When a neutral H interstitial in Ca3UO6 (space group R-3) (40-atom cell) is calculated with PBEsol+U+D4, the net spin moment of the cell is 1 μB and the largest spin moment on one atom is 0.854 μB.
We ran r2SCAN on a V_Mg (q = 0) center in rhombohedral Ba1 Mg1 O8 S2 (space group R-3) (supercell size: 48 atoms) and found that its net spin moment of the cell is 2 μB and its largest spin moment on one atom is 0.104 μB.
We ran vdW-DF-cx on a neutral K vacancy in KNa2AsI6 (space group R3) (40-atom cell) (remark: doubtful: the moment doesn't fit the electron count, so bands are partly filled on this k-mesh) and found that its net spin moment of the cell is 0.859 μB and its largest spin moment on one atom is 0.095 μB.
When a Ni_P center in wurtzite-derived Zn2PN3 (25% Ni-doped) is calculated with r2SCAN, the net spin moment of the cell is 1 μB and the largest spin moment on one atom is 0.632 μB.
We ran HSE06 on a V_P (q = 0) center (site 6 of 6) in rhombohedral ordered In0.875Al0.125P0.75As0.25 (space group R3m) (supercell size: 48 atoms) (remark: doubtful) and found that its net spin moment of the cell is 1 μB.
When a Ga_Zn center in monoclinic Cr3 O8 Zn2 (space group C2/m) (1/4 substitution) is calculated with HISS, the net spin moment of the cell is 13 μB and the largest spin moment on one atom is 2.285 μB.
When a Na_Mg center in cubic magnesium peroxide (1/16 substitution) is calculated with rev-vdW-DF2, the net spin moment of the cell is 0.978 μB and the largest spin moment on one atom is 0.060 μB.
When C substituting for N (site 6 of 6) in Sc3GaAl2N6 (space group P3m1) (1 in 18) is calculated with r2SCAN+rVV10, the net spin moment of the cell is 1 μB and the largest spin moment on one atom is 0.509 μB.
We ran WC on a Cu_Fe center in orthorhombic lithium iron phosphate (LiFePO4) (space group Cmcm) (1/4 substitution) (remark: doubtful: the moment doesn't fit the electron count, so bands are partly filled on this k-mesh) and found that its net spin moment of the cell is 12.74 μB and its largest spin moment on one atom is 3.778 μB.
When a Cu_Mg center (site 2 of 3) in rhombohedral ordered Mg0.625Zn0.375O (space group R-3m) (20% Cu-doped) is calculated with r2SCAN+D3(BJ)-ATM, the net spin moment of the cell is 1 μB and the largest spin moment on one atom is 0.666 μB.
We ran r2SCAN+D3(BJ)-ATM on a P_O center (next to 2 Ca and 4 Sr) in tetragonal ordered Sr0.5Ca0.5O (space group P4/mmm) (1/16 substitution) and found that its net spin moment of the cell is 1 μB and its largest spin moment on one atom is 0.559 μB.
When Cd8PS5Te2 (space group P-42m) (far pair) is calculated with LDA (remark: doubtful), the net spin moment of the cell is 0.000 μB.
When a V_I (q = 0) center in trigonal ordered Hf0.5Ti0.5I3 (space group P-31m) (supercell size: 24 atoms) is calculated with HISS (remark: doubtful: the cells may differ in a second way, such as a distortion that only some of them made, so their differences needn't come from the stated change), the net spin moment of the cell is 5 μB and the largest spin moment on one atom is 1.635 μB.
When a Sb_Se center in tetragonal Al2 Mg1 Se4 (space group I-42m) (1/20 substitution) is calculated with MS1, the net spin moment of the cell is 0.998 μB and the largest spin moment on one atom is 0.299 μB.
When a Bi_Ag (q = 0) center in orthorhombic Ag1 Bi1 Br2 S1 (space group Cmcm) (supercell size: 30 atoms) is calculated with HSE06+D3(BJ) (remark: doubtful), the net spin moment of the cell is 0.500 μB and the largest spin moment on one atom is 0.171 μB.
We ran PBEsol on Mn substituting for Fe in FeAl2 (space group Fddd) (1 in 16) (remark: doubtful: the cell isn't fully relaxed) and found that its net spin moment of the cell is 0.778 μB and its largest spin moment on one atom is 0.687 μB.
We ran BLYP on a Mo_In center in CuAu-ordered copper indium sulfide (space group P-4m2) (1/8 substitution) and found that its net spin moment of the cell is 1 μB and its largest spin moment on one atom is 0.721 μB.
We ran r2SCAN+rVV10 on a V_O (q = 0) center (next to 1 Au and 2 Mn) in monoclinic Au1 Mn1 O3 (space group P21/m) (supercell size: 30 atoms) (remark: not the ground state) and found that its net spin moment of the cell is 24 μB and its largest spin moment on one atom is 3.459 μB.
We ran LDA on a neutral Al-on-P antisite (site 2 of 3) in Al7P6As (space group Imm2) (28-atom cell) (remark: doubtful) and found that its net spin moment of the cell is 0.348 μB and its largest spin moment on one atom is 0.104 μB.
When an In_Zn center in hexagonal K1 Sb1 Zn1 (space group P-6m2) (1/8 substitution) is calculated with HSE06 (remark: doubtful), the net spin moment of the cell is 0.249 μB and the largest spin moment on one atom is 0.026 μB.
We ran vdW-DF2 on a Rb_Ba center in tetragonal Ba1 Gd2 O5 Pd1 (space group P4/mbm) (1/4 substitution) and found that its net spin moment of the cell is 55 μB and its largest spin moment on one atom is 6.740 μB.
When a Si_Al center in hexagonal Al1 B2 N3 (space group P63mc) (12.5% Si-doped) is calculated with r2SCAN, the net spin moment of the cell is 1 μB and the largest spin moment on one atom is 0.046 μB.
When a Fe_Si center in trigonal Ba1 Ca2 Mg1 O8 Si2 (space group P-3) (1/6 substitution) is calculated with r2SCAN+rVV10, the net spin moment of the cell is 4 μB and the largest spin moment on one atom is 3.013 μB.
When a neutral S vacancy in CaSO4 (space group I41/a) (24-atom cell) is calculated with mTASK, the net spin moment of the cell is 2 μB and the largest spin moment on one atom is 0.540 μB.